Simulation summary

Task: estimate the SevenNet-0+D3(BJ) (machine-learned potential) result for Gd2SiWO8 (I-4) (at 2 GPa).
Answer: V/N 11.9 Å³/atom

Q: What does MACE-MPA-0 (machine-learned potential) give for NbRuSr2O6 (I4/m) (+0.75% (001) biaxial strain)?
A: The V/N is 13.2 Å³/atom.

Task: estimate the CHGNet 0.3.0 (machine-learned potential) result for NiCoGe2 (Pmc2_1) (+2% (100) biaxial strain).
Answer: V/N 13.5 Å³/atom

Q: What does PET-MAD-S 1.6 (machine-learned potential) give for Cu3TaAs2I2 (Cmm2) (-0.75% biaxial strain in the (010) plane)?
A: The V/N is 25.1 Å³/atom.

Q: What does PET-OMAD-S (machine-learned potential) give for NaLaO2 (R-3m)?
A: The V/N is 19.8 Å³/atom.

Task: estimate the vdW-DF-cx result for Zn2MgO3 (Imm2) (P = 10 GPa).
Answer: V/N 11.3 Å³/atom

Task: estimate the PW91 result for ordered Ta0.5Nb0.5N (Imm2) (-1% (100) biaxial strain).
Answer: V/N 10.8 Å³/atom

Task: estimate the PBEsol result for Mo2W2Ge3Si5 (Pm) (uniaxially strained by +3% along [010]).
Answer: V/N 14.2 Å³/atom